1. splitting of SiH(CH3)3* into SiH(CH3)2* and CH3* on the (0001) face of ruthenium with preadsorbed fluorine at 11.8 × 10¹⁴ cm⁻², periodic surface cell of 1.02 square nanometres: harmonic transition-state theory on RPBE//rev-vdW-DF2 (remark: only an estimate, as no saddle converged; may be too fast, as any rise to the separated fragments isn't counted; the reactant is unbound in this method, so this means little) log10(k_1/s⁻¹), forward step, T = 200 °C -18.2, log10(k_1/s⁻¹), forward step, T = 300 °C -13.1, log10(k_1/s⁻¹), forward step, T = 400 °C -9.5
2. the reaction RhCl(PF3)2* + BH2* → Rh(PF3)2* + BH2Cl* on Rh(100): harmonic transition-state theory on r2SCAN+rVV10//rev-vdW-DF2 (remark: the same calculation in rev-vdW-DF2 missed its lab check on barriers; a bond is so stretched that an adsorbate may be little more than its pieces; only an estimate, as no saddle converged; further bonds break past the saddle) log10 of the site-normalized forward rate constant in s⁻¹ at unit coverages, 200 °C 1.0, log10 of the site-normalized forward rate constant in s⁻¹ at unit coverages, 300 °C 3.0, log10 of the site-normalized forward rate constant in s⁻¹ at unit coverages, 400 °C 4.4